Calculated properties

Sr2CaWO6 (P21/c), Sr-on-Ca antisite defect (Sr(Ca)) by r2SCAN with HSE06 band edges (remark: further charges may be stable) → zero phonon line (electron capture at charge +1) 3.60 eV, relaxation energy (electron capture at charge +1) 1.47 eV, mean phonon energy (electron capture at charge +1) 53 meV, lower bound on the Huang Rhys factor (electron capture at charge +1) 27.8, classical barrier to nonradiative capture (electron capture at charge +1) 0.76 eV, emission peak if radiative (electron capture at charge +1) 2.12 eV
Ti3O3N2 (Cmcm), vacant Ti site (Va(Ti)), on the 4c site with fractional coordinates (0, 0.2, 0.25) by r2SCAN with HSE06 band edges (remark: further charges may be stable) → zero phonon line (hole capture at charge 0) 1.60 eV, relaxation energy (hole capture at charge 0) 0.93 eV, mean phonon energy (hole capture at charge 0) 69 meV, lower bound on the Huang Rhys factor (hole capture at charge 0) 13.5, classical barrier to nonradiative capture (hole capture at charge 0) 0.12 eV, emission peak if radiative (hole capture at charge 0) 0.67 eV
Zr3Sn2Se8 (C2/m), Sn-on-Se antisite defect (Sn(Se)), Wyckoff 4i, at 0.11 0 0.4 in direct coordinates by r2SCAN+rVV10 with HSE06 band edges (remark: further charges may be stable) → zero phonon line (hole capture at charge 0) 0.47 eV, relaxation energy (hole capture at charge 0) 0.32 eV, mean phonon energy (hole capture at charge 0) 16 meV, lower bound on the Huang Rhys factor (hole capture at charge 0) 20.3, classical barrier to nonradiative capture (hole capture at charge 0) 0.02 eV
Y4Ga2O9 (P21/c), Cl replacing O (Cl(O)), Wyckoff position 4e at (0.19, 0.01, 0.61) by r2SCAN with HSE06 band edges → zero phonon line (hole capture at charge -1) 3.78 eV, relaxation energy (hole capture at charge -1) 1.70 eV, mean phonon energy (hole capture at charge -1) 47 meV, classical barrier to nonradiative capture (hole capture at charge -1) 0.63 eV, emission peak if radiative (hole capture at charge -1) 2.07 eV, emission width at 300 K (hole capture at charge -1) 0.78 eV
ScPSe3S (P-1), F on Se's site, site 2i at 0.12 0.54 0.79 by r2SCAN+rVV10 with HSE06 band edges → zero phonon line (hole capture at charge 0) 1.02 eV, relaxation energy (hole capture at charge 0) 0.80 eV, mean phonon energy (hole capture at charge 0) 14 meV, lower bound on the Huang Rhys factor (hole capture at charge 0) 56.8, classical barrier to nonradiative capture (hole capture at charge 0) 0.02 eV
P4ON6 (Pnnm), Cl on O's site by r2SCAN with HSE06 band edges → zero phonon line (electron capture at charge 0) 3.10 eV, relaxation energy (electron capture at charge 0) 1.38 eV, mean phonon energy (electron capture at charge 0) 90 meV, lower bound on the Huang Rhys factor (electron capture at charge 0) 15.4, classical barrier to nonradiative capture (electron capture at charge 0) 0.54 eV, emission peak if radiative (electron capture at charge 0) 1.72 eV
ordered Mg0.5Zn0.5Se (I-42d), Ni replacing Mg (Ni(Mg)) by r2SCAN+rVV10 with HSE06 band edges → zero phonon line (hole capture at charge -1) 2.28 eV, relaxation energy (hole capture at charge -1) 0.23 eV, mean phonon energy (hole capture at charge -1) 25 meV, lower bound on the Huang Rhys factor (hole capture at charge -1) 9.2, classical barrier to nonradiative capture (hole capture at charge -1) 4.51 eV, emission peak if radiative (hole capture at charge -1) 2.04 eV
Cu2CdGeSe2S2 (Fmm2), Sb replacing Ge (Sb(Ge)) by r2SCAN with HSE06 band edges → zero phonon line (hole capture at charge 0) 0.82 eV, relaxation energy (hole capture at charge 0) 0.23 eV, mean phonon energy (hole capture at charge 0) 25 meV, lower bound on the Huang Rhys factor (hole capture at charge 0) 9.3, classical barrier to nonradiative capture (hole capture at charge 0) 0.38 eV, emission peak if radiative (hole capture at charge 0) 0.59 eV